Calculated properties

SrMn(CO3)2 (0001) surface [#148], outermost layer a half-occupied layer of Mn, subsurface CO3 by r²SCAN+U -> surface energy 0.75 J/m²
Ir2Si (101) surface [#62], outermost layer Si, subsurface Ir by r2SCAN -> surface energy 2.49 J/m²
Pu3Si2 (100) surface [#14], outermost layer Si, subsurface Pu by r2SCAN -> surface energy 1.13 J/m²
RbYbO2 [R-3m], (10-11) surface, ending in half a plane of Rb over O by r2SCAN -> surface energy 0.75 J/m²
pyrochlore-type Sc2Si2O7 (110) surface, outermost layer a half-occupied layer of ScSi, subsurface 2 O by r2SCAN -> surface energy 1.41 J/m²
Sc2Pt (001) surface [#62], outermost layer Sc, subsurface Pt by r2SCAN -> surface energy 1.36 J/m²
BaCu3InS4 (100) surface [#40], outermost layer a half-occupied layer of Ba, subsurface S by r2SCAN -> surface energy 0.43 J/m²
GaAlO3 [Pna21], (100) surface, ending in 3 O over 2 O by r2SCAN -> surface energy 2.05 J/m²
YbPo [Fm-3m], (111) surface, ending in half a plane of Po over Yb by r²SCAN+rVV10 -> surface energy 1.03 J/m²
Yb2Pb [P63/mmc], (10-10) surface, ending in half a plane of Yb over YbPb by r2SCAN -> surface energy 0.88 J/m²
YCrS3 (010) surface [#62], outermost layer a half-occupied layer of Cr, subsurface S by r2SCAN -> surface energy 1.07 J/m²
AgAlO2 [Pna21], (010) surface, ending in O over AgAl by r2SCAN -> surface energy 1.56 J/m²
ordered Mg0.8Zn0.2O (101) surface [#12], outermost layer Mg4ZnO5, subsurface Mg4ZnO5 by r2SCAN -> surface energy 1.04 J/m²
Sc4C (10-12) surface [#164], outermost layer a half-occupied layer of C, subsurface Sc by r2SCAN -> surface energy 1.56 J/m²
Hf3Ga2Sb (010) surface [#57], outermost layer Hf, subsurface Sb by r2SCAN -> surface energy 1.77 J/m²
WAl12 (100) surface [#204], outermost layer 4 Al, subsurface WAl4 by r2SCAN -> surface energy 1.27 J/m²
stannite Cu2ZnSiTe4 (001) surface [#121], outermost layer a half-occupied layer of Cu, subsurface 2 Te by r²SCAN+rVV10 -> surface energy 0.52 J/m²
BeB2C2 (010) surface [#59], outermost layer Be, subsurface B4C4 by r2SCAN -> surface energy 1.02 J/m²
BaNbS3 (11-20) surface [#194], outermost layer a half-occupied layer of S, subsurface BaNbS by r2SCAN -> surface energy 0.35 J/m²
full-Heusler Co2FeGe (110) surface, outermost layer Co2FeGe, subsurface Co2FeGe by r2SCAN -> surface energy 1.99 J/m²
Ca2Pd3Ge (01-12) surface [#166], outermost layer a half-occupied layer of PdGe, subsurface Ca by r2SCAN -> surface energy 1.01 J/m²
La6IrO12 (0001) surface [#148], outermost layer 3 O, subsurface 3 O and 3 La by r2SCAN -> surface energy 0.72 J/m²
delafossite AgRhO2 (10-11) surface, outermost layer a half-occupied layer of Ag, subsurface O by r2SCAN -> surface energy 1.55 J/m²
CdZnTe2 [I-42d], (102) surface, ending in Te over Cd2Zn2Te2 by r²SCAN+rVV10 -> surface energy 0.40 J/m²